First-principles data

crystal, symmetry, system, observed, functional, remark, result
Hf4InAl, P-6m2, on the lattice of Sc4InAl, -, LAK, -, electronic density of states near the Fermi level (within about 0.2 eV) 0.876 states/eV per atom
orthorhombic RuB₂, -, -, -, WC, -, electronic density of states near the Fermi level (within about 0.2 eV) 0.213 states/eV per atom
intermetallic Nb₇Cr, Cmmm, -, -, hybrid DFT (HSE06), -, electronic density of states near the Fermi level (within about 0.2 eV) 1.088 states/eV per atom
intermetallic MnCoRhSn, Pmmm, -, -, DFT (PBEsol), -, electronic density of states near the Fermi level (within about 0.2 eV) 0.426 states/eV per atom; Fermi-surface average of vF 2.882 10⁵ m/s; spin polarization near EF 22.76 %; GH 71.49 GPa; polycrystalline Young's modulus (Hill) 189.8 GPa; highest spin moment of any atom 3.528 Bohr magnetons
Ta₂Si₃C₅, P3m1, -2.25% [0001] uniaxial strain, -, DFT (r2SCAN), -, electronic density of states near the Fermi level (within about 0.2 eV) 0.262 states/eV per atom; energy difference ΔE with respect to the unstrained lattice 6.738 meV/atom; uniaxial stress (tension positive) -8.124 GPa
niobium ruthenium nitride (NbRuN₂), Pmc2₁, -, -, AM05, -, electronic density of states near the Fermi level (within about 0.2 eV) 0.392 states/eV per atom
LaZn4Pd, F-43m, -, -, DFT-LDA, -, electronic density of states near the Fermi level (within about 0.2 eV) 0.584 states/eV per atom
intermetallic TaRh, Pmma, constrained to the MoRh lattice, -, DFT (r2SCAN), -, electronic density of states near the Fermi level (within about 0.2 eV) 0.797 states/eV per atom; Fermi-surface average of vF 4.693 10⁵ m/s
Ba₂Fe₂OSe₂F₂, I4/mmm, -, -, DFT (PBEsol), -, electronic density of states near the Fermi level (within about 0.2 eV) 0.397 states/eV per atom; spin polarization near EF -55.32 %; highest spin moment of any atom 3.289 Bohr magnetons
intermetallic TaMo₅, Cmmm, -, -, DFT-LDA, -, electronic density of states near the Fermi level (within about 0.2 eV) 0.515 states/eV per atom
intermetallic V₅Zn, Cmmm, -, -, SOGGA11, -, electronic density of states near the Fermi level (within about 0.2 eV) 1.311 states/eV per atom
Cs₂RhClBr₅, I4mm, -, -, DFT (r2SCAN), -, electronic density of states near the Fermi level (within about 0.2 eV) 0.778 states/eV per atom; spin polarization near EF -80.58 %; GH 5.16 GPa; polycrystalline Young's modulus (Hill) 13.53 GPa; single-crystal elastic constant C11 21.74 GPa; single-crystal elastic constant C12 5.24 GPa
Sc₄InSiC₂, P-6m2, -, -, hybrid DFT (HSE06), -, electronic density of states near the Fermi level (within about 0.2 eV) 0.210 states/eV per atom
manganese palladium germanide (Mn₄Pd₄Ge), I4/mmm, -, -, WC, not the ground state, electronic density of states near the Fermi level (within about 0.2 eV) 0.745 states/eV per atom; spin polarization near EF -46.26 %; highest spin moment of any atom 3.751 Bohr magnetons
intermetallic CoNi₃, R-3m, (0001) plane strained biaxially by +0.8%, "unstrained CoNi3 (Fm-3m): ordered moment = 1.9 μB (for Co, neutron diffraction)", DFT-LDA, -, electronic density of states near the Fermi level (within about 0.2 eV) 1.333 states/eV per atom; Fermi-surface average of vF 2.722 10⁵ m/s; spin polarization near EF -73.61 %; highest spin moment of any atom 1.618 Bohr magnetons
intermetallic Ta₃Ni, Pm-3n, -, -, DFT (PBEsol), -, electronic density of states near the Fermi level (within about 0.2 eV) 0.987 states/eV per atom